Computed values

When F10RbY3 (P63mc) is calculated with r²SCAN, the electron mass (in the ab plane) is 1.2 m_e and the electron mass (along c) is 1.3 m_e.